First-principles data

formula; space group; method; result
Ru4NbWTi2; Pmmm; PBE; "ρ 10.73 g/cc; average distance from each atom to its closest neighbor 2.661 Å; lattice parameter along the a axis 3.033 Å; lattice constant b 6.070 Å; c-axis lattice parameter 6.526 Å; mean distance between the tungsten site and the 14 closest atoms 2.906 Å"
PdAg2Br4; P4/mmm; PBEsol; "ρ 6.133 g/cc; average distance from each atom to its closest neighbor 2.593 Å; lattice parameter along the a axis 6.947 Å; c-axis lattice parameter 3.600 Å; mean distance between the silver site and the 8 closest atoms 3.046 Å"
In5BSbPAs4; Pm; PBE; "ρ 5.283 g/cc; average distance from each atom to its closest neighbor 2.487 Å; lattice parameter along the a axis 7.411 Å; lattice constant b 4.219 Å; c-axis lattice parameter 10.43 Å; ∠(a, c) of the conventional cell 90.86 deg"
Ga4ZnMgO8; F-43m; PBE; "ρ 5.446 g/cc; average distance from each atom to its closest neighbor 2.004 Å; lattice parameter along the a axis 8.460 Å; mean distance between the gallium site and the 6 closest atoms 2.024 Å"